DFT results

pristine Co(0001), H2O adsorbed on a full inhibitor layer of bis(dimethylamino)dimethylsilane (bound by SiMe2(NMe2)2 → SiC6H17N2* + ½ H2; 0.7 per nm²), supercell area of 1.47 nm² by r2SCAN+rVV10 => shortest distance from the molecule's O to the surface's Co 2.25 Å, adsorbate net charge from Bader analysis -0.01 e